At the GW (G₀W₀@r2SCAN) level, ordered InSe0.75S0.25 (space group #186) shows a theoretical smallest direct gap of 1.52 eV, a quasiparticle weight at the valence band maximum of 0.77, a Z_CBM of 0.80, a theoretical fundamental gap including spin–orbit effects of 1.51 eV and a theoretical direct band gap with SOC of 1.51 eV.

According to HSE06, Ho(SO4)F (space group Pnma) (remark: 4f levels left out) has a theoretical smallest direct gap of 8.29 eV.